Simulation summary

Within PBEsol ΔSCF on r2SCAN geometries, Cd on Sn's site in rutile SnO2 [P42/mnm] (charge -2, atom: Sn with 6 O at 1.99 to 2.09 Å, 3.2 Å from the defect) (remark: such values missed their lab check, which had only other elements) is found to have a core-level Sn 3d binding-energy shift (relative to the perfect crystal) of -0.97 eV.

The Sn–Sn complex (SnHf–SnHf) in baddeleyite-type hafnia (charge 0, atom: Sn with 7 O at 2.04 to 2.43 Å, part of the defect) was studied in r2SCAN ΔSCF (remark: such values missed their lab check, which had only other elements), where its core-level Sn 3d binding-energy shift (relative to Sn on Hf's site at charge 0) equals 0.01 eV, its initial-state part of the Sn 3d shift (relative to Sn on Hf's site at charge 0) equals 0.01 eV and its final-state (screening) part of the Sn 3d shift (relative to Sn on Hf's site at charge 0) equals 0.00 eV.

Within r2SCAN ΔSCF, a vacancy on the O sublattice (VO) in tetragonal tin monoxide (charge 0, atom: Sn with 3 O at 2.23 to 2.26 Å, 2.2 Å from the defect) (remark: such values missed their lab check, which had only other elements) is found to have a core-level Sn 3d binding-energy shift (relative to the perfect crystal) of -0.44 eV, an initial-state part of the Sn 3d shift (relative to the perfect crystal) of 0.02 eV and a final-state (screening) part of the Sn 3d shift (relative to the perfect crystal) of -0.46 eV.